Calculated properties

| compound | symmetry | case | theory | result |
|---|---|---|---|---|
| cubic Au$_2$ZrAl(100) surface | Fm$\bar{3}$m | half a plane of Au termination above ZrAl | r2SCAN | outer atoms move out from slab middle (Au) -0.27 Å |
| Cs2HgI4 | P21/m | (010) surface, ending in I over Cs2HgI2 | r2SCAN+rVV10 | outer atoms move out from slab middle (I) 0.01 Å |
| tetragonal Ca$_2$MnPt$_3$Ge$_4$(112) surface | P$\bar{4}$m2 | PtGe termination above Ca$_2$MnPtGe$_2$ | r2SCAN | outer atoms move out from slab middle (Pt) -0.35 Å; outer atoms move out from slab middle (Ge) -0.14 Å |
| orthorhombic BaTeSe$_3$(011) surface | Pnma | Se termination above Ba | r2SCAN+rVV10 | outer atoms move out from slab middle (Se) 0.06 Å |
| Ba3MoN3 | P63/m | (10-10) surface, ending in Ba over N | r2SCAN+rVV10 | outer atoms move out from slab middle (Ba) 0.00 Å |
| UCu2Ge2 | I4/mmm | (103) surface, ending in Cu over Ge | r2SCAN | outer atoms move out from slab middle (Cu) -0.43 Å |
| zinc silicate phase II(001) surface | - | 2 O termination above half a plane of Zn and Si | r2SCAN | outer atoms move out from slab middle (O) 0.03 Å |
| orthorhombic lanthanum diantimonide(001) surface | Cmce | Sb termination above La | r2SCAN+rVV10 | outer atoms move out from slab middle (Sb) -0.22 Å |
| monoclinic AgMgSn$_2$Te$_4$(001) surface | P2/m | half a plane of AgSn termination above Te | r2SCAN+rVV10 | outer atoms move out from slab middle (Ag) -2.19 Å; outer atoms move out from slab middle (Sn) -0.08 Å |
| orthorhombic SrMg$_2$O$_3$(011) surface | Immm | half a plane of Sr termination above O | r2SCAN | outer atoms move out from slab middle (Sr) -0.28 Å |
| Sr2SiTe2S2 | P21/m | (10-1) surface, ending in Sr over Te | r2SCAN+rVV10 | outer atoms move out from slab middle (Sr) -0.29 Å |
| TaGa2 | Cmcm | (001) surface, ending in half a plane of TaGa2 over TaGa2 | r2SCAN | outer atoms move out from slab middle (Ta) -0.17 Å |